| compound | symmetry | case | theory | remark | result |
|---|---|---|---|---|---|
| triclinic CsPbSe3 | P-1 | - | PBEsol | doubtful | electron effective mass 0.36 m_e |
| hexagonal TiTaAlC | P-6m2 | neutral point defect Ne_i, 32-site supercell | r2SCAN | - | largest shift of a host atom 0.301 Å |